DFT results

Within DFT-r2SCAN, the iron interstitial in zinc-blende aluminum monophosphide in F-43m, #216 is found to have a distance from the Fe atom to its nearest neighbour, P (charge +2) of 2.36 Å and a distance from the Fe atom to its nearest neighbour, P (charge +1) of 2.33 Å.